First-principles data

compound & space group & case & functional & remark & result \\
\hline
As5BGa2In2 & I-4m2 & (100) surface plane, film 4.0 angstroms in thickness & HSE06 & - & theoretical E_g 1.2 eV \\
HN2P & P212121 & point defect v_N^× (2-fold site), 32-atom supercell, elemental reference states & PBEsol & - & formation energy 3.2 eV \\
two-layer pseudowollastonite (calcium metasilicate) & - & point defect Sb_Si (site 1 of 2), site fraction 1/6 & HSE06 & - & lattice constant a 11.87 Å; cell parameter along the b axis 6.829 Å; c 10.83 Å; average of the 4 shortest interatomic distances from the doping site 1.946 Å; relative change in volume per atom 2.718 % \\
Ca4Sn2S3O5 & Pm & - & r2SCAN & - & formation enthalpy -2.2 eV/atom \\
NbCo3Ni3Al & Amm2 & - & r²SCAN+rVV10 & - & mean density of states in a window of roughly ±0.4 eV centred on E_F 0.700 states/eV per atom; DOS spin polarization near E_F -44.23 %; maximum atom-resolved spin moment 1.422 μ_B \\
Sc6ZnSb2 & P-62m & - & r2SCAN & - & lattice constant a 7.750 Å; c 3.924 Å \\
W3RuIr2 & P4/mmm & - & PBEsol & - & mean density of states in a window of roughly ±0.2 eV centred on E_F 0.653 states/eV per atom \\
Fe2MnNi3 & C2/m & (110) surface plane, film 9.3 angstroms in thickness & PBEsol & doubtful: the cells may be in different spin or electronic states, so their differences needn't come from the stated change & net spin moment 1.1 μB per atom \\
CaCu2Si & R-3m & - & HSE06 & doubtful: it includes the strain energy of another functional's geometry & formation enthalpy -0.3 eV/atom \\
Bi2AsS & R-3m & (11-20) surface, 6.0 Å film & HSE12s+SOC & - & theoretical E_g 0.0 eV \\
HgS2Tl4 & P-1 & (100) surface plane, film 3.9 angstroms in thickness & r2SCAN & - & ionization potential (IP) 4.6 eV \\
AlPtRuZn & F-43m & (110) surface plane, film 17.0 angstroms in thickness & PBEsol & - & work function Φ 4.9 eV \\
MoTa8 & I4/mmm & - & EAM (force field) & - & Hill-averaged shear modulus G_H 71.01 GPa; Hill-averaged Young's modulus 190.3 GPa; stiffness matrix element C11 269.4 GPa; stiffness matrix element C12 162.5 GPa; stiffness matrix element C13 163.0 GPa; stiffness matrix element C33 264.0 GPa \\
AlCo2Ge & Fm-3m & point defect Al_Ge^×, 32-atom supercell, elemental reference states & BEEF-vdW & doubtful: it includes the strain energy of another functional's geometry & formation energy -1.3 eV \\
Sr2MnGe2O7 & P-421m & P substituting for O (site 2 of 3), 1 in 28 & r2SCAN & - & substitution energy 4.7 eV \\
iridium monosilicide (IrSi) & P21/c & (010) surface plane, film 15.9 angstroms in thickness & r2SCAN & - & mean density of states in a window of roughly ±0.2 eV centred on E_F 0.219 states/eV per atom \\